First-principles data

* Sc₂ZrAs₂Se₂ in Pmmm, No. 47, phosphorus at the selenium position (next to 2 Sc and 2 Zr), 1-in-8 replacement: DFT (PBE) near-Fermi-level density of states (DOS, window half-width ≈ 0.4 eV) 0.392 states/eV per atom
* Li₂Si in R3̄m, No. 166, neutral silicon-on-lithium antisite defect (13-fold site), 24-atom host supercell: revPBE near-Fermi-level density of states (DOS, window half-width ≈ 0.4 eV) 0.235 states/eV per atom